polar Pca2_1 Hf0.5Zr0.5O2(001) slab between the (110) faces of two tungsten electrodes shorted together, film of 8 cation layers, cation-ordered alloy, lattice-matched bcc W, sharp interfaces and one domain, cubic fluorite as the P = 0 reference, first metal plane of the top electrode made of Ta, P up, toward the top interface by TASK on r2SCAN+rVV10 geometries (remark: the same calculation in HSE06 missed its lab check) → electron barrier height for polarization directed away from the interface 1.81 eV, n-type Schottky barrier with polarisation pointing towards the interface 1.69 eV, p-type Schottky barrier with polarisation pointing away from the interface 3.53 eV, hole barrier height for polarization directed toward the interface 3.65 eV
tetragonal-phase (P4mm) PbTiO3 (001) capacitor with a SrO-ended SrRuO3(001) lower electrode and a Pt(001) upper electrode, shorted, 17 cation layers ending in TiO2, cubic perovskite SrRuO3 and fcc Pt coherently strained to the film, ideal abrupt interfaces, single-domain, P ↓ by LDA on r2SCAN+rVV10 geometries (remark: the same calculation in HSE06 missed its lab check; carriers spilled into the film in r2SCAN+rVV10, so barriers and fields reflect a pinned band edge, not the interface) → electron barrier height for polarization directed away from the interface 0.49 eV, n-type Schottky barrier with polarisation pointing towards the interface -0.36 eV, p-type Schottky barrier with polarisation pointing away from the interface 1.09 eV, hole barrier height for polarization directed toward the interface 1.94 eV
a shorted capacitor of wurtzite ZnO (0001) between N-ended HfN(111) electrodes, 8 cation planes thick, rock-salt HfN strained to fit the film, abrupt single-domain model by HSE06 band edges on the r2SCAN+rVV10 line-up (remark: this method missed its lab check; an electrode reconstructed; sensitive to the k-mesh; carriers spilled into the film in r2SCAN+rVV10, so barriers and fields reflect a pinned band edge, not the interface) → electron barrier height for polarization directed away from the interface -0.82 eV, n-type Schottky barrier with polarisation pointing towards the interface 0.10 eV, p-type Schottky barrier with polarisation pointing away from the interface 3.37 eV, hole barrier height for polarization directed toward the interface 2.45 eV
polar Pca2_1 ZrO2(001) slab between the (110) faces of two tungsten electrodes shorted together, 8 cation planes thick, bcc W strained to fit the film, abrupt single-domain model, polarization counted from cubic fluorite, with 1/2 O added for each outermost cation at its top interface, polarized toward the top interface by HSE06 band edges on the r2SCAN+rVV10 line-up (remark: this method missed its lab check) → electron barrier height for polarization directed away from the interface 1.94 eV, n-type Schottky barrier with polarisation pointing towards the interface 1.67 eV, p-type Schottky barrier with polarisation pointing away from the interface 3.62 eV, hole barrier height for polarization directed toward the interface 3.89 eV
polar tetragonal (P4mm) KNbO3(001) slab between the (001) faces of two short-circuited rhodium electrodes, 16-cation-plane film, NbO2-terminated at the bottom and KO-terminated at the top, Rh (fcc) strained to the film in-plane lattice, sharp interfaces, single domain, polarization up, toward the top electrode by r2SCAN+rVV10 (remark: the same calculation in HSE06 missed its lab check; sensitive to the k-mesh; a band edge is near the Fermi level in r2SCAN+rVV10, so carriers may spill into the film) → electron barrier height for polarization directed away from the interface 0.18 eV, n-type Schottky barrier with polarisation pointing towards the interface 0.05 eV, p-type Schottky barrier with polarisation pointing away from the interface 1.80 eV, hole barrier height for polarization directed toward the interface 1.94 eV
a shorted capacitor of wurtzite Al0.67Sc0.33N (0001) between Ru(0001) electrodes, 8 cation planes thick, ordered alloy with zigzag chains of the rarer cation, hcp Ru strained to fit the film, abrupt single-domain model, with 1/3 N added for each outermost cation at its top interface, polarized toward the top interface by r2SCAN+rVV10 (remark: the same calculation in HSE06 missed its lab check) → electron barrier height for polarization directed away from the interface 1.41 eV, n-type Schottky barrier with polarisation pointing towards the interface 1.90 eV, p-type Schottky barrier with polarisation pointing away from the interface 1.92 eV, hole barrier height for polarization directed toward the interface 1.43 eV
ferroelectric o-phase (Pca21) HfO2 (001) layer between two grounded C-terminated TaC (111) contacts, 8 cation planes thick, rock-salt TaC strained to fit the film, single domain, polarization counted from cubic fluorite by RPBE on r2SCAN+rVV10 geometries (remark: the same calculation in HSE06 missed its lab check; an electrode reconstructed; an interface reacted) → n-type Schottky barrier with polarisation pointing towards the interface 3.28 eV, hole barrier height for polarization directed toward the interface 1.42 eV
FE Hf0.5Zr0.5O2 (orthorhombic, Pca21, (001) orientation) contacted on both sides by TaC(001) electrodes shorted together, thickness: 8 cation planes, alloy: ordered, electrodes: TaC (B1) strained to the film, model: abrupt single-domain, P reference: cubic fluorite by r2SCAN+rVV10 (remark: the same calculation in HSE06 missed its lab check; the electrode is strained by up to 5.3%) → electron barrier height for polarization directed away from the interface 2.84 eV, n-type Schottky barrier with polarisation pointing towards the interface 1.29 eV, p-type Schottky barrier with polarisation pointing away from the interface 1.79 eV, hole barrier height for polarization directed toward the interface 3.33 eV
a shorted capacitor of polar (Pca21) Hf0.5Zr0.5O2 (001) between Mo-ended MoN(0001) electrodes, 8 cation planes thick, ordered alloy, NiAs-type MoN strained to fit the film, abrupt single-domain model, polarization counted from cubic fluorite by PBEsol in Quantum ESPRESSO on r2SCAN+rVV10 geometries (remark: the same calculation in HSE06 missed its lab check; the electrode is strained by up to 8.1%) → electron barrier height for polarization directed away from the interface 1.04 eV, n-type Schottky barrier with polarisation pointing towards the interface 1.96 eV, p-type Schottky barrier with polarisation pointing away from the interface 3.02 eV, hole barrier height for polarization directed toward the interface 2.10 eV
ferroelectric o-phase (Pca21) ZrO2 (001) layer between two grounded Ti-terminated TiN (111) contacts, 8 cation planes thick, rock-salt TiN strained to fit the film, abrupt single-domain model, polarization counted from cubic fluorite, with 1 O removed for each outermost cation at its top interface, polarized away from the top interface by PBEsol on r2SCAN+rVV10 geometries (remark: the same calculation in HSE06 missed its lab check; a band edge is near the Fermi level in r2SCAN+rVV10, so carriers may spill into the film; electrons in the film probably pin an interface's barrier) → electron barrier height for polarization directed away from the interface 0.93 eV, n-type Schottky barrier with polarisation pointing towards the interface 0.27 eV, p-type Schottky barrier with polarisation pointing away from the interface 2.94 eV, hole barrier height for polarization directed toward the interface 3.61 eV
polar Pca2_1 HfO2(001) slab between the (110) faces of two tungsten electrodes shorted together, 8 cation planes thick, bcc W strained to fit the film, abrupt single-domain model, polarization counted from cubic fluorite, with 1/2 O added and 1/2 H added for each outermost cation at its top interface, polarized toward the top interface by RPBE on r2SCAN+rVV10 geometries (remark: the same calculation in HSE06 missed its lab check) → electron barrier height for polarization directed away from the interface 1.67 eV, n-type Schottky barrier with polarisation pointing towards the interface 1.93 eV, p-type Schottky barrier with polarisation pointing away from the interface 2.90 eV, hole barrier height for polarization directed toward the interface 2.63 eV
tetragonal-phase (P4mm) PbTiO3(001) with RuO2-terminated SrRuO3(001) top and bottom contacts shorted together, 17 cation planes thick, ending in PbO, cubic perovskite SrRuO3 strained to fit the film, abrupt single-domain model, with La in place of all the outermost cations at its top interface, polarized away from the top interface, reached by spontaneous reversal from the opposite polarity by spin-polarized r2SCAN+rVV10 on geometries relaxed without spin (remark: the same calculation in HSE06 missed its lab check; sensitive to spin; carriers spilled into the film in r2SCAN+rVV10, so barriers and fields reflect a pinned band edge, not the interface) → electron barrier height for polarization directed away from the interface 0.63 eV, n-type Schottky barrier with polarisation pointing towards the interface -0.11 eV, p-type Schottky barrier with polarisation pointing away from the interface 1.38 eV, hole barrier height for polarization directed toward the interface 2.12 eV
wurtzite Al0.67Sc0.33N(0001) capacitor with short-circuited Mo(110) electrodes, 8 cation planes thick, ordered alloy with zigzag chains of the rarer cation, bcc Mo strained to fit the film, abrupt single-domain model, with W in place of the metal of the electrode's first plane at its top interface, polarized toward the top interface by HSE06 band edges on the r2SCAN+rVV10 line-up (remark: this method missed its lab check) → electron barrier height for polarization directed away from the interface 1.43 eV, n-type Schottky barrier with polarisation pointing towards the interface 1.84 eV, p-type Schottky barrier with polarisation pointing away from the interface 2.84 eV, hole barrier height for polarization directed toward the interface 2.43 eV
shorted capacitor of monoclinic (P21/c) Hf0.5Zr0.5O2 (001) between Ni(001) electrodes, 8 cation planes thick, ordered alloy, clamped to the polar phase's lattice, twofold axis a along the polar phase's long axis, fcc Ni strained to fit the film, abrupt single-domain model by HSE06 band edges on the r2SCAN+rVV10 line-up (remark: this method missed its lab check) → electron barrier height averaged over both interfaces 1.62 eV, hole barrier height averaged over both interfaces 3.85 eV
shorted capacitor of tetragonal (P4mm) PbZr0.5Ti0.5O3 (001) between Ru(0001) electrodes, 11 cation planes thick, ending in PbO, ordered alloy, hcp Ru strained to fit the film, single domain by LDA on r2SCAN+rVV10 geometries (remark: the same calculation in HSE06 missed its lab check; an interface reacted) → electron barrier height for polarization directed away from the interface 0.60 eV, n-type Schottky barrier with polarisation pointing towards the interface 1.16 eV, p-type Schottky barrier with polarisation pointing away from the interface 1.73 eV, hole barrier height for polarization directed toward the interface 1.17 eV
shorted ferroelectric capacitor with P4mm KNbO3(001) meeting the terminal Ir plane of IrAl(001) at both interfaces, 16 cation planes thick, ending in NbO2 below and KO above, CsCl-type IrAl strained to fit the film, abrupt single-domain model, polarized toward the top interface, reached by spontaneous reversal from the opposite polarity by RPBE on r2SCAN+rVV10 geometries (remark: the same calculation in HSE06 missed its lab check; the electrode is strained by up to 6.1%; sensitive to the k-mesh; carriers spilled into the film in r2SCAN+rVV10, so barriers and fields reflect a pinned band edge, not the interface) → electron barrier height for polarization directed away from the interface 0.05 eV, n-type Schottky barrier with polarisation pointing towards the interface -0.30 eV, p-type Schottky barrier with polarisation pointing away from the interface 1.59 eV, hole barrier height for polarization directed toward the interface 1.95 eV